Calculated properties

## the reaction W(C6H6)2(g) + 6 (CH3)2NNH2(g) → W(s) + 6 CH3NCH2(g) + 6 HCN(g) + 6 CH4(g)
r2SCAN+rVV10//rev-vdW-DF2 results
remark: this method missed its lab check, putting depositions too far uphill
electronic energy of reaction: 2.83 eV
reaction Gibbs energy at 200 °C with all gaseous species at partial pressures of 1 bar: -7.14 eV
reaction Gibbs energy at 300 °C with all gaseous species at partial pressures of 1 bar: -8.94 eV
reaction Gibbs energy at 400 °C with all gaseous species at partial pressures of 1 bar: -10.75 eV